ZnSb2O6 (P42/mnm) by optB86b-vdW -> unit cell dimension a 4.714 Å, lattice parameter c 9.394 Å [observed: a = 4.67, c = 9.24 Å (ordoñezite)]